graphite(0001), recoil ejection of C from the surface, kick along the outward normal to the C atom, which has 3 C-C bonds to the surface and is outermost, 1.30 nm² cell at 0 K by r²SCAN molecular dynamics (remark: not checked against measurements) -> estimated kinetic energy remaining in the outward motion of C once free of the surface, given a recoil of 21.86 eV 1.42 eV, estimated kinetic energy remaining in the outward motion of C once free of the surface, given a recoil of 22.9 eV 3.31 eV